formula; space group; system; theory; remark; result; observed
RbKCaH4; I4mm; -; DFT (r2SCAN); -; electron effective mass 0.81 m_e; -
In2PdZr (001); Cmcm; 6.9 Å film; HISS; -; work function 4.08 eV; -
Nb5Ta2 (0001); R-3m; 19.9 Å film; r²SCAN+SOC; -; density of states within about 0.2 eV of the Fermi level 1.236 states/eV per atom; -
RbCuF3 (rubidium copper trifluoride); P4/mbm; point defect V_F^0 (6-fold site), 30-atom cell; DFT (PBEsol); doubtful: it relaxed to a cell whose proportions differ from the given one's by over 8%; density of states within about 0.4 eV of the Fermi level 0.317 states/eV per atom; -
CsTiSeS2; P-1; -; DFT (PBEsol); -; "hole mass (harmonic mean over directions) 1.183 m_e; shear modulus (Hill average) 7.37 GPa; Young's modulus (Hill average) 19.62 GPa; Poisson's ratio (Hill average) 0.332; longitudinal speed of sound in a polycrystal 2.871 km/s"; -
NiCoTa4; Cmme; -; DFT (PBEsol); -; density of states within about 0.4 eV of the Fermi level 0.911 states/eV per atom; -
Sn2PbCaO6; Amm2; point defect O_i^0, 30-atom cell; mBEEF; -; "calculated widest gap near the Fermi level 1.583 eV; calculated gap between filled and empty levels 1.583 eV"; -
Au4VSc; P4/mmm; point defect Ag_Au (next to 5 Au, 4 Sc and 1 V), 1 in 16; r²SCAN+rVV10; -; "density of states within about 0.4 eV of the Fermi level 0.455 states/eV per atom; spin polarisation near the Fermi level 29.93 %; net spin moment of the cell 7.615 μB; largest spin moment on one atom 2.187 μB"; -
Sn2Si3C2Ge3; I-4m2; point defect Ga_Si (next to 4 C), 1 in 15; DFT (r2SCAN); -; density of states within about 0.4 eV of the Fermi level 0.088 states/eV per atom; -
NaCa3Bi2H; Immm; -; hybrid DFT (HSE06); -; calculated smallest direct gap 1.866 eV; -
Ir7Rh2; P-31m; (11-20) surface, 9.4 Å film; r²SCAN+D3(BJ)+SOC; -; work function 5.26 eV; -
CdCuPt2Sc4; C2/m; -; PET-OMAD-S (machine-learned potential); -; volume 17.8 Å³/atom; -
Zn3IrSc4; P4/mmm; point defect V_Ir^0, 32-atom cell, from the pure elements; r²SCAN+rVV10+SOC; -; formation energy 3.01 eV; -
GaIr4Sc5 (110); P4/mmm; 6.8 Å film; DFT (PBEsol); -; work function 4.18 eV; -
CuLa2Si (11-20); R3m; 6.3 Å film; hybrid DFT (HSE06); doubtful: it includes the strain energy of another functional's geometry; surface energy 0.95 J/m2; -
α-germanium nitride; -; -; rMS-RPBEl; doubtful: it includes the strain energy of another functional's geometry; formation energy 0.05 eV/atom; Ge3N4 (phase not stated): formation enthalpy -65.27 kJ/mol, or -0.09664 eV/atom (298 K)